{"formula": "gaseous MoMeF5", "xc": "PBE0-D3(BJ)", "dipole moment [D]": 2.30, "HOMO energy [eV]": -9.65, "computed HOMO-LUMO gap [eV]": 4.90, "zero-point energy [kJ/mol]": 129.3, "standard entropy at 298 K [J/(mol K)]": 380, "harmonic wavenumber of the strongest infrared band [cm-1]": 730}
{"formula": "a-InGaZnO4", "case": "O atom (bonded to 2 In, 1 Ga and 1 Zn; 3.81 Å from the defect) at interstitial H (charge -1; as a hydroxyl; nearest metals Ga at 2.3 Å, Ga at 2.4 Å, Ga at 2.7 Å, Zn at 2.7 Å and Zn at 2.7 Å)", "xc": "r²SCAN", "remark": "not checked against measurements; a learned potential made the glass; the structure isn't a minimum in HSE06; it may ionize in a larger cell; metals trap two of the electrons, and in HSE06 such forms are almost never as stable as charge +1; includes a lasting rearrangement of the glass; without the cell's charged background, about 0.2 eV higher per unit of positive charge; with the core hole its sign may differ", "initial-state O 1s binding-energy shift (relative to its element's mean in the defect-free film) [eV]": 0.81, "initial-state O 1s binding-energy shift (relative to the same atom without the defect) [eV]": 0.04}